1. clean ruthenium (0001) surface, reaction Hf(NMe2)4 → Hf(NMe2)3* + NMe2* (Hf(NMe2)4 = tetrakis(dimethylamido)hafnium), 1.01 nm² supercell: RPBE//r²SCAN+rVV10 (remark: r2SCAN+rVV10 missed its lab check on barriers; crowded by its periodic images) activation energy E_a referenced to the adsorbed state 0.65 eV, apparent activation energy relative to the separated reactants 1.00 eV
2. non-crystalline In–Ga–Zn oxide with [In]:[Ga]:[Zn] = 4:1:1, Zn atom (neighbours O at 1.92, 1.98 and 2.06 Å; H at 1.74 Å; nearest metal Zn at 2.74 Å; 1.74 Å from the defect) at interstitial H (charge -1; as H on metal; nearest metals Zn at 1.7 Å, In at 2.3 Å, In at 2.4 Å, In at 2.5 Å and In at 3.0 Å): LAK ΔSCF on r²SCAN geometries (remark: not checked against measurements; a learned potential made the glass; usually not the lowest form at this charge; includes a lasting rearrangement of the glass; without the cell's charged background, about 0.2 eV higher per unit of positive charge) Zn 2p XPS binding energy shift vs. the mean over Zn atoms in the defect-free film 0.03 eV
3. the gas-phase reaction HfCl3(hmds) → HfCl3 + hmds, hmds: bis(trimethylsilyl)amido: a collision-limit estimate on ωB97M-V//PBE0-D3(BJ) (remark: not checked against measurements) upper bound on log10(k∞/s⁻¹) at 200 °C -32.1, upper bound on log10(k∞/s⁻¹) at 300 °C -22.9, upper bound on log10(k∞/s⁻¹) at 400 °C -16.4
4. amorphous InGaZnO4 (cooled at 270 K/ps), interstitial H (charge -1; with two electrons trapped on metals): r²SCAN (remark: not checked against measurements; a learned potential made the glass; without the cell's charged background, about 0.2 eV higher per unit of positive charge; with the core hole its sign may differ; some sites may ionize in a larger cell; some sites aren't minima in HSE06; most sites include a lasting rearrangement of the glass; most sites are probably less stable than at charge +1) initial-state O 1s BE shift (avg. over non-OH O within 4 Å of the defect vs. same atoms without it, avg. of 32 sites) -0.05 eV, O 1s core-level shift ΔE_B in the initial-state approximation, averaged over O within 4 Å of the defect excluding hydroxyl groups and referenced to those atoms without the defect (lowest value among 32 sites) -0.31 eV, initial-state O 1s BE shift (avg. over non-OH O within 4 Å of the defect vs. same atoms without it, max. of 32 sites) 0.21 eV